Calculated properties

## tetragonal AlIn₄AgSe₈ [P-42m, #111]
MACE-MPA-0+D3(BJ) (machine-learned potential) results
Hill shear modulus: 14.77 GPa
Young's modulus (Voigt–Reuss–Hill average): 38.75 GPa
elastic modulus C11: 47.06 GPa
elastic modulus C12: 29.00 GPa
elastic modulus C13: 28.04 GPa
elastic modulus C33: 44.62 GPa

## rhombohedral Zn₅Be₂Se₂Te₅ [R3m, #160]
PET-OMat-S (machine-learned potential) results
Hill shear modulus: 24.80 GPa
Young's modulus (Voigt–Reuss–Hill average): 63.59 GPa
elastic modulus C11: 82.74 GPa
elastic modulus C12: 32.55 GPa
elastic modulus C13: 26.54 GPa
elastic modulus C33: 101.3 GPa

## W2CoNiAl4 [P4mm]
PET-OMat-S (machine-learned potential) results
Hill shear modulus: 73.24 GPa
Young's modulus (Voigt–Reuss–Hill average): 193.4 GPa
elastic modulus C11: 341.8 GPa
elastic modulus C12: 79.67 GPa
elastic modulus C13: 146.0 GPa
elastic modulus C33: 206.1 GPa

## trigonal IrKS₂ [P-3m1, #164]
SevenNet-0 (machine-learned potential) results
Hill shear modulus: 25.51 GPa
Young's modulus (Voigt–Reuss–Hill average): 66.79 GPa
elastic modulus C11: 111.0 GPa
elastic modulus C12: 54.11 GPa
elastic modulus C13: 28.68 GPa
elastic modulus C33: 89.36 GPa

## CoPtSi4 [P4/mmm]
PET-OMat-S (machine-learned potential) results
Hill shear modulus: 46.72 GPa
Young's modulus (Voigt–Reuss–Hill average): 127.0 GPa
elastic modulus C11: 234.9 GPa
elastic modulus C12: 82.65 GPa
elastic modulus C13: 129.9 GPa
elastic modulus C33: 203.7 GPa

## orthorhombic MnCr₅ [Cmmm, #65]
MEAM (force field) results
Hill shear modulus: 89.22 GPa
Young's modulus (Voigt–Reuss–Hill average): 230.3 GPa
Voigt-Reuss-Hill Poisson ratio ν_VRH: 0.291
longitudinal sound speed in the polycrystalline material: 6.473 km/s
polycrystalline shear wave velocity: 3.515 km/s
Debye temperature from elastic constants: 509.0 K

## Rb2PdH6 [Fm-3m]
PET-MAD-S 1.6 (machine-learned potential) results
Hill shear modulus: 2.78 GPa
Young's modulus (Voigt–Reuss–Hill average): 7.84 GPa
elastic modulus C11: 20.12 GPa
elastic modulus C12: 11.14 GPa
elastic modulus C44: 2.00 GPa
Voigt-Reuss-Hill Poisson ratio ν_VRH: 0.408

## tetragonal Ga₄Ag₅ [I4/mmm, #139]
PET-OMAD-S (machine-learned potential) results
Hill shear modulus: 6.27 GPa
Young's modulus (Voigt–Reuss–Hill average): 18.37 GPa
Voigt-Reuss-Hill Poisson ratio ν_VRH: 0.465
longitudinal sound speed in the polycrystalline material: 3.224 km/s
polycrystalline shear wave velocity: 0.828 km/s
Debye temperature from elastic constants: 110.5 K

## tetragonal K₂GeBr₆ [I4/m, #87], lattice parameters set to K₂GeCl₆ values
r2SCAN results
Hill shear modulus: 5.96 GPa
Young's modulus (Voigt–Reuss–Hill average): 17.08 GPa
elastic modulus C11: 64.39 GPa
elastic modulus C12: 18.51 GPa
elastic modulus C13: 44.15 GPa

## rhombohedral Ni₃VTi₂ [R-3m, #166]
PET-OMat-S (machine-learned potential) results
Hill shear modulus: 72.55 GPa
Young's modulus (Voigt–Reuss–Hill average): 189.7 GPa
elastic modulus C11: 280.0 GPa
elastic modulus C12: 91.23 GPa
elastic modulus C13: 114.7 GPa
elastic modulus C33: 274.0 GPa

## rhombohedral Al₇NP₆ [R3m, #160]
MACE-MPA-0 (machine-learned potential) results
Hill shear modulus: 36.59 GPa
Young's modulus (Voigt–Reuss–Hill average): 97.66 GPa
elastic modulus C11: 144.0 GPa
elastic modulus C12: 82.18 GPa
elastic modulus C13: 60.45 GPa
elastic modulus C33: 192.2 GPa

## monoclinic Zr₂HfBa₃As₆ [C2/m, #12]
SevenNet-0 (machine-learned potential) results
Hill shear modulus: 22.84 GPa
Young's modulus (Voigt–Reuss–Hill average): 60.49 GPa
Voigt-Reuss-Hill Poisson ratio ν_VRH: 0.324
longitudinal sound speed in the polycrystalline material: 3.780 km/s
polycrystalline shear wave velocity: 1.928 km/s
Debye temperature from elastic constants: 213.0 K

## MgZrPd2 [Fm-3m]
EAM (force field) results
Hill shear modulus: 33.82 GPa
Young's modulus (Voigt–Reuss–Hill average): 93.57 GPa
elastic modulus C11: 146.8 GPa
elastic modulus C12: 127.1 GPa
elastic modulus C44: 72.07 GPa
Voigt-Reuss-Hill Poisson ratio ν_VRH: 0.383

## rhombohedral PdSrBr₆ [R-3, #148]
PBEsol results
Hill shear modulus: 7.84 GPa
Young's modulus (Voigt–Reuss–Hill average): 21.43 GPa
elastic modulus C11: 38.41 GPa
elastic modulus C12: 19.78 GPa
elastic modulus C13: 20.77 GPa

## tetragonal GaNiCoTa [P-42m, #111]
PET-OMat-S (machine-learned potential) results
Hill shear modulus: 43.47 GPa
Young's modulus (Voigt–Reuss–Hill average): 121.5 GPa
highest Gamma-point phonon wavenumber of the calculated cell: 230.8 cm^-1
relative energy vs. F-43m ordering: -11.00 meV/atom
Voigt-Reuss-Hill Poisson ratio ν_VRH: 0.398
longitudinal sound speed in the polycrystalline material: 4.707 km/s

## monoclinic InLiNaSbS₄ [P2/m, #10]
PET-OMAD-S (machine-learned potential) results
Hill shear modulus: 28.16 GPa
Young's modulus (Voigt–Reuss–Hill average): 70.56 GPa
Voigt-Reuss-Hill Poisson ratio ν_VRH: 0.253
longitudinal sound speed in the polycrystalline material: 4.591 km/s
polycrystalline shear wave velocity: 2.641 km/s
Debye temperature from elastic constants: 320.1 K